DFT results

Compound; Space group; Case; Theory; Isotropic ¹³C hyperfine coupling a [MHz]; Axial ¹³C hyperfine coupling b (A∥ = a + 2b) [MHz]; Net spin on the atom (in its Voronoi cell) [electrons]
4H-silicon carbide; P6_3mc; C-site vacancy, 4H polytype, charge -1, spin 1/2, on the quasi-cubic site of C, about Cs symmetry, nucleus: C with 4 Si at 1.86 to 1.89 Å, 1.88 Å from the atom with the most spin, mean of 2 alike; PBEsol on HSE06 geometries; 5.55; 1.75; 0.017